Computed values

cubic Laves phase HfW2 / PBEsol with spin–orbit coupling / T_c (μ* = 0.10): 0.00 K / T_c (μ* = 0.16): 0.00 K
Cu6NbS8Ta in P-4m2, No. 115 / DFT (r2SCAN) / root mean square atomic displacement (Cu, ∥ c, 298 K): 0.121 Å / rms thermal displacement of Cu atoms normal to the c axis at 298 K: 0.121 Å / root mean square atomic displacement (Ta, ∥ c, 298 K): 0.076 Å / rms thermal displacement of Ta atoms normal to the c axis at 298 K: 0.077 Å / root mean square atomic displacement (Nb, ∥ c, 298 K): 0.077 Å / rms thermal displacement of Nb atoms normal to the c axis at 298 K: 0.077 Å